At the r2SCAN molecular dynamics level, the recoil ejection of Br from the surface of Br-modified Al(111) (3.6 Br nm⁻² added to the bare surface) (kick along the outward normal to the Br atom, which has 1 Br-Al bond to the surface and is outermost, 0.83 nm² cell at 0 K, one trajectory after a recoil of 3.5 eV, the departing fragment being the kicked atoms with any ligands that hung on them, less any that have broken away) shows a rise of the departing fragment at 21.15 fs of 0.59 angstrom, a rise of the departing fragment at 39.6 fs of 1.03 angstrom, a rise of the departing fragment at 66.87 fs of 1.55 angstrom, a rise of the departing fragment at 107.4 fs of 2.01 angstrom, a rise of the departing fragment at 150.17 fs of 2.52 angstrom and a rise of the departing fragment at 193.02 fs of 3.01 angstrom.

According to DD-RSH-CAM, substitutional potassium on the gallium site (K(Ga)) in luzonite Ga3AlAs4 (P-43m) (alloy with an ordered atomic arrangement) (remark: a charge may not be stable) has a zero-phonon line energy E_ZPL for capture of an electron by the defect with charge -1 of 1.05 eV, a reorganisation energy λ for electron capture by a centre of charge -1 of 0.36 eV, a mean energy of the phonons coupled to electron capture by a center of charge -1 of 14 meV, a classical CC-diagram barrier to nonradiative electron trapping by a defect of charge -1 of 0.33 eV, a PL peak position for radiative electron capture by the -1 charge state of 0.69 eV and a full width at half maximum of the emission band at 300 K for electron capture at charge -1 of 0.33 eV.

According to r2SCAN+rVV10, the band of the C-C stretch of CH2 bonded to C and Ir (one mode per cell) at the reacting site after the step Ru(EtCp)2 → C14H17Ru* + H* (Ru(EtCp)2 dissociates at a C-H bond of an ethyl's CH3) on adsorbate-free Ir(111) (cell area 1.0 nm²) (remark: such values missed their lab check in r2SCAN+rVV10; the product may have lower forms) has a harmonic frequency of 993 cm-1.

At the RPBE level, platinum at the [1-10] tilt Σ3 (111) symmetric coincidence-site-lattice grain boundary in BCC Mo (area per solute atom of 0.69 nm²) (remark: only its sign in r2SCAN was checked against measurements) shows a Δ(2γ_int) per solute atom in the Rice-Wang model, solute at its most stable site on either fracture surface (negative = embrittling) of -0.07 eV.

At the harmonic transition-state theory on optB88-vdW//rev-vdW-DF2 level, CH3CH(CH3)NC(CH3)N* → CH3CH(CH3)NCCH3* + N*, Al/Cu-terminated θ-CuAl2(101) (remark: the same calculation in rev-vdW-DF2 missed its lab check on barriers; the surface itself rearranges) shows a log10 of the forward rate constant in s⁻¹ at 200 °C of 1.7, a log10 of the forward rate constant in s⁻¹ at 300 °C of 3.4 and a log10 of the forward rate constant in s⁻¹ at 400 °C of 4.7.

According to DFT (r2SCAN), an O atom (bonded to 1 Ga and 2 Zn; to 1 Ga and 3 Zn without the defect; 2.77 Å from the defect) at an O vacancy holding one H (charge +1; as H on metal; the missing O was bonded to 1 Ga and 3 Zn; nearest metals Zn at 1.7 Å, Zn at 2.0 Å, Ga at 2.1 Å, Zn at 2.9 Å and Ga at 3.4 Å) in amorphous Ga-Zn oxide (Ga:Zn = 1:1) (remark: such values missed their lab check; a learned potential made the glass) has a C_Q (e²qQ/h) of ¹⁷O of 2.95 MHz and a quadrupolar asymmetry of 0.68.

At the B3LYP-D4/C-PCM level, the intermediate in the aqueous oxidation of the Si-Sb bond of SiH2(OH)-SbH2 (a cluster model of antimony-doped silicon) by peracetic acid (3 further explicit waters, etchant at 1 mol/L, multistep oxidation; at this point: adduct) shows a silicon–antimony separation along the bond to the leaving group of 2.657 angstrom.

According to hybrid DFT (HSE06), V_O with added H near the a-HfO2/a-Al2O3 interface (1.9 Å deep in a-HfO2, measured from interface 1) (remark: one site in one model; the passivant doesn't stay bonded at the defect; its depth differs with its charge; this method missed its lab check) has an A_iso(177Hf) of the atom with the highest spin population, q = +2 of 172.2 MHz.

According to harmonic transition-state theory on RPBE//rev-vdW-DF2, the reaction (Cp)* → cyclo[CCHCHCHCH]* + H* on Al/Ru-terminated RuAl(110) has a log10 of the forward rate constant in s⁻¹ at 200 °C of 8.4, a log10 of the forward rate constant in s⁻¹ at 300 °C of 9.2, a log10 of the forward rate constant in s⁻¹ at 400 °C of 9.8 and a log10 kb (s⁻¹ per site, unit coverages) at 300 °C of 8.5.

According to DFT (LDA), rock salt ZnO with Na on 4.17% of the cation sites and Al on 4.17% of the cation sites (stress-free, one quasi-random Zn44Na2Al2O48 cell) (remark: the same calculation in r2SCAN+rVV10 missed its lab check) has an energy above the wurtzite phase of 173.5 meV per formula unit.

At the r2SCAN on HSE06 geometries level, the germanium–germanium complex (Ge(Al)–Ge(Al)) in 2H-aluminium nitride (charge +1, spin 1/2, about Cs symmetry, nucleus: N with 3 Al at 1.90 to 1.91 Å and 1 Ge at 1.94 Å, 1.94 Å from the atom with the most spin, mean of 2 alike) (remark: this charge is never the stable one) shows a quadrupolar coupling constant CQ for nitrogen-14 of 1.71 MHz and a net unpaired spin inside the atomic Voronoi polyhedron of 0.066 electrons.

At the r2SCAN molecular dynamics level, the recoil ejection of CuH from the surface of initially bare Cu(110), then modified (added H: 1.4 per nm²) (kick along the outward normal to the group CuH as a whole with ligands that it shared with its neighbours, which has 7 Cu-Cu and 2 H-Cu bonds to the surface and whose Cu lies 0.51 Å below the highest atom, 0.72 nm² cell at 0 K) (remark: this method missed its lab check on differences between elements' cohesive energies) shows an Eth for recoil ejection of 4.66 eV and a ratio of threshold recoil energy to frozen-atom removal energy of 1.09.

According to rev-vdW-DF2, the band of the Ga-O stretch of OH bonded to Ga (one mode per cell) at the reacting site before the step O-SnMe3* + H2O → O-SnMe2(OH)* + CH4 (earlier: SnMe4 binds at O-H and loses Me as CH4) on amorphous InGaZnO4 surface model (OH coverage = 6.9 nm⁻²) (cell area 1.2 nm²) (remark: not checked against measurements; one small patch, and a learned potential made the glass) has an infrared intensity I⊥ (per cell, field perpendicular to the surface plane) of 11 km/mol.

According to r2SCAN+rVV10 on rescaled rev-vdW-DF2 geometries, substitutional W at the Ti site 3.1 Å below the Si/Ti-terminated TiSi(210) surface (in the b < c < a setting) (remark: the same calculation in rev-vdW-DF2 missed its lab check on pure metals) has an energy to replace one titanium atom with tungsten using the elemental solids as reservoirs of 1.33 eV and a seg. energy (ref. like site at depth 5.1 Å, negative favors this site) of -0.12 eV.

According to HSE06+rVV10 on r2SCAN+rVV10 geometries, one Pb atom on free-standing monolayer GaS with one S vacancy in the upper face (remark: the same calculation in r2SCAN+rVV10 missed its lab check) has an adsorption energy at the most stable site, relative to the isolated atom (positive = bound) of 2.52 eV, an energy at the penetration transition state, referenced to the free atom of 0.60 eV, an energy of the lowest-energy site referenced to the adatom on the pristine sheet of -1.76 eV and a relative energy of the pass-through transition state (zero: adatom on pristine sheet) of 1.35 eV.

At the RPBE//rev-vdW-DF2 level, the reaction Ni(CH2CHCH2)(Cp)* → Ni(CH2CHCH)(Cp)* + H* on Ni-terminated δ-Ni2Si(100) (axes b < a < c) precovered with 4.8 I per nm² (surface cell area 1.05 nm²) (remark: the barrier may be too high, as the path starts above the reactants' lowest state; the layer rearranges into a higher form than its reference, and a lower one may exist) shows a transition-state level on the energy profile, with the gas-phase reactant as zero of 2.61 eV.

At the hybrid DFT (HSE06) level, the oxygen–titanium complex (O(i)–Ti(Hf)) in orthorhombic HfO2 (hafnium(IV) oxide) (Pca21) (charge -1, spin 1/2, about C1 symmetry, nucleus: O with 1 O at 2.02 Å and 3 Hf at 2.06 to 2.35 Å, part of the defect and with the most spin) (remark: this charge is never the stable one; the electron may be partly the host's own) shows a ¹⁷O Fermi contact term of -62.8 MHz, an electron–nuclear dipolar coupling constant T for ¹⁷O (A∥ = A_iso + 2T) of -89.4 MHz, a nuclear quadrupole coupling constant of ¹⁷O of -7.86 MHz, a η_EFG of 0.19, a net unpaired spin inside the atomic Voronoi polyhedron of 0.543 electrons and a s-projected spin magnetization within the atom's PAW sphere of 0.011 electrons.

According to DFT (r2SCAN), cubic CeO2 (ceric oxide) (Fm-3m) (C1 (fluorite) structure, fully relaxed tensile deformation in the [100] direction) (remark: run without spin, though a magnetic state lies lower at the highest stress; past the first instability in r2SCAN) has a spacing of the O-O neighbours stretched most by the load at 22.5% strain in tension of 3.332 angstrom, a spacing of the O-O neighbours stretched most by the load at 25% strain in tension of 3.400 angstrom, a spacing of the O-O neighbours stretched most by the load at 27.5% strain in tension of 3.468 angstrom, a spacing of the O-O neighbours stretched most by the load at 30% strain in tension of 3.536 angstrom, a spacing of the O-O neighbours stretched most by the load at 32.5% strain in tension of 3.604 angstrom and a spacing of the O-O neighbours stretched most by the load at 35% strain in tension of 3.672 angstrom.

At the transition-state theory on ωB97M-V//r2SCAN+rVV10 level, the reaction OH* + NH3 → NH2* + H2O (surface group's replacement) on hydroxylated bixbyite In2O3(111) with 3.4×10¹⁴ cm⁻² bridging OH groups (1.78 nm² surface cell) (remark: not checked against measurements; the barrier may be largely the molecule's release from another site; the products lie above the transition state) shows a log10 k_ads→TS (k in s⁻¹) at 400 °C of 5.3.

At the DLPNO-CCSD(T)/CBS//B3LYP-D4 plus ωB97M-V/SMD solvation level, the aqueous oxidation of the Si-P bond of Si(OH)3-PH2 (a cluster model of phosphorus-doped silicon) by H2O2 (3 further explicit waters, etchant at 1 mol/L, a second alternative to the lowest path found, multistep oxidation) (remark: this method missed its lab check) shows an activation free energy at 25 °C (largest rise from the reactants or any earlier minimum) of 108.8 kJ mol⁻¹.

At the r2SCAN+rVV10 level, the reaction O(surface) + F2(g) → 2 F(surface) + 1/2 O2(g) on tetragonal SrTiO3(001) with a SrO top layer, originally bare, after O-to-F substitution of 0.8 O per nm² at 2 F per replaced O (1.21 nm² surface cell) (remark: not checked against measurements) shows a mean reaction energy between zero coverage and this coverage of -5.88 eV.

According to DFT (r2SCAN), an O atom (bonded to 4 In; 2.79 Å from the defect) at an O vacancy holding one H (charge -1; as H on metal; the missing O was bonded to 3 In; nearest metals In at 1.8 Å, In at 2.1 Å, In at 2.7 Å, In at 3.5 Å and In at 3.6 Å) in amorphous In-Zn oxide (In:Zn = 2:1) (remark: not checked against measurements; a learned potential made the glass; it may ionize in a larger cell; metals trap two of the electrons, and in HSE06 such forms are almost never as stable as charge +1; without the cell's charged background, about 0.2 eV higher per unit of positive charge; with the core hole its sign may differ) has an initial-state O 1s binding energy relative to the average for oxygen in the defect-free film of 0.26 eV and an initial-state contribution to the O 1s binding energy shift, referenced to the same atom with no defect present of 0.10 eV.

According to r2SCAN+rVV10, the etch step *GaF + HF(g) → *GaF-F + H (on 1 Sb), where F is shared with Ga (HF splitting its H-F bond; once the site has reacted with 1 HF) on GaSb(110) (clean surface) (1.58 nm² surface cell) has a Ga-F distance at the transition state (a bond that the reaction forms) of 1.92 Å, a scissile F–H bond length in the transition structure of 1.36 angstrom and a lower bound on the imaginary frequency of the transition state of 526 cm-1.

According to HSE06//r2SCAN+rVV10, the 4H-SiC(000-1) slab whose top C atoms each carry one H, after adsorbing 6.1 O per nm² (0.98 nm² surface cell) (remark: a rebuilt layer, which a real surface needn't reach; on the hexagonally stacked one of this polytype's two terraces; r2SCAN+rVV10 missed its lab check on level shifts; this coverage is unstable against its neighbours, or a lower structure was missed) has a vacuum-referenced VBM of the slab's upper half of -4.07 eV and a conduction band minimum of the slab's upper half relative to vacuum of -1.30 eV.

According to hybrid DFT (HSE06), the beryllium–aluminum complex (Be(B)–Al(B)) in h-boron nitride (at the measured lattice, charge 0, spin 1/2, about C1 symmetry, nucleus: Be with 3 N at 1.54 to 1.59 Å, part of the defect, 1.59 Å from the atom with the most spin) has a smallest in absolute value of the three ⁹Be principal hyperfine couplings of 1.68 MHz, an intermediate-magnitude principal ⁹Be hyperfine value of 6.42 MHz and a ⁹Be hyperfine eigenvalue with the largest magnitude of 7.12 MHz.

At the DFT (r2SCAN) level, a Ga atom (bonded to 4 O; 3.99 Å from the defect) at interstitial H (charge -1; as a hydroxyl; nearest metals Zn at 2.4 Å, Zn at 2.4 Å, Zn at 2.5 Å, Zn at 2.8 Å and In at 2.9 Å) in In-Ga-Zn oxide (amorphous, 1:1:2 metal atomic ratio) (remark: such values missed their lab check; a learned potential made the glass; it may ionize in a larger cell; metals trap two of the electrons, and in HSE06 such forms are almost never as stable as charge +1; includes a lasting rearrangement of the glass) shows a quadrupole interaction constant C_Q of the ⁷¹Ga nucleus of -11.4 MHz and a quadrupolar asymmetry of 0.77.

According to hybrid DFT (HSE06), interstitial C near the SiO2/4H-SiC interfaces on both polar faces (model 3) (5.0 Å into amorphous SiO2 from interface 2 (C face, (000-1), of 4H-SiC), bonded to 1 O + 1 Si at charge +2 and to 1 O + 2 Si at charge -2) (remark: one site in one model) has a total spin magnetic moment (q = -1) of 1 μB, a shortest bond length of the C atom, to O, charge state -1 of 1.336 angstrom, an atomic charge of C in the intrinsic atomic orbital basis, charge state -1 of -0.49 e and a max. Hirshfeld spin per atom (C, q = -1) of 0.48 μB.

At the LAK ΔSCF on r2SCAN geometries level, an O atom (neighbours Ga at 1.89 Å (which has 4 O), Zn at 2.07 Å (5 O), Zn at 2.09 Å (4 O), In at 2.20 Å (6 O)) in amorphous In-Ga-Zn oxide (In:Ga:Zn = 2:1:3) (defect-free, quenched sample 5) (remark: not checked against measurements; a learned potential made the glass) shows an O 1s core-level shift (CLS) from the mean O binding energy in the pristine film of -0.12 eV.

At the r2SCAN+rVV10 level, Al-doped m-ZrO2 (P21/c), 12.5 cat% Al, with 3.12% compensating O vacancies (coherent with the (111) plane of the polar phase at +2% biaxial strain, in its own most stable orientation, one SQS supercell (Zr28Al4O62)) shows an average transverse effective charge Z*T of Al of 3.40 e, an average transverse effective charge Z*T of Zr of 5.20 e and an average transverse effective charge Z*T of O of -2.57 e.

According to hybrid DFT (HSE06), the vacancy–sulfur complex (V(Ga)–S(N)) in wurtzite gallium mononitride (P63mc) (charge -1, spin 1/2, about C1 symmetry, nucleus: Ga with 4 N at 1.92 to 1.95 Å, 1.94 Å from the atom with the most spin) (remark: the isotropic part lacks core polarization) has a principal value of A(⁶⁹Ga) closest to zero of -90.1 MHz, a middle principal value of A(⁶⁹Ga) by magnitude of -98.2 MHz and a principal value of A(⁶⁹Ga) with the greatest magnitude of -102 MHz.

At the r2SCAN with a full core hole level, an O atom (of a hydroxyl; neighbours In at 2.24 Å (which has 6 O), In at 2.37 Å (6 O), In at 2.46 Å (6 O); H at 0.971 Å; 0.97 Å from the defect) at interstitial H (charge +1; as a hydroxyl; nearest metals In at 2.7 Å, Zn at 2.7 Å, In at 2.8 Å, In at 2.9 Å and In at 3.2 Å) in a-InZnO (In:Zn = 5:1) (1 eV broadening applied, energy calibrant: measured ZnO peak) (remark: not checked against measurements; a learned potential made the glass; includes a lasting rearrangement of the glass) shows an O K-edge absorption cross section at the 1st of 2 peaks of 1.54 Mb and a X-ray absorption cross-section σ at the 2nd of 2 O K-edge peaks of 0.92 Mb.

At the DFT (r2SCAN) level, an O atom (bonded to 2 In and 2 Ga; 3.77 Å from the defect) at interstitial H (charge -1; as a hydroxyl; nearest metals Ga at 2.3 Å, In at 2.4 Å, Ga at 2.6 Å, In at 2.6 Å and In at 3.4 Å) in amorphous In-Ga oxide (In:Ga = 3:1) (remark: not checked against measurements; a learned potential made the glass; it may ionize in a larger cell; metals trap two of the electrons, and in HSE06 such forms are almost never as stable as charge +1; without the cell's charged background, about 0.2 eV higher per unit of positive charge; with the core hole its sign may differ) shows an initial-state O 1s binding energy relative to the average for oxygen in the defect-free film of 0.38 eV and an initial-state contribution to the O 1s binding energy shift, referenced to the same atom with no defect present of -0.11 eV.